Compound	Theory	Remark	Area-normalized resistance [fΩ m²]	Mean reflection coefficient for electrons [%]	Landauer conductance per unit area [×10¹⁵ S/m²]
Σ57 (445)[1-10] symmetric tilt grain boundary in bcc W	PBEsol + Landauer transport	the same calculation in r2SCAN missed its lab check	1.23	53.3	0.4330
the Σ13 (31-40)[0001] symmetric tilt grain boundary in AlB2-type TiB2	LAK + Landauer transport	the same calculation in r2SCAN missed its lab check on pure metals' clean boundaries	2.75	49.8	0.1813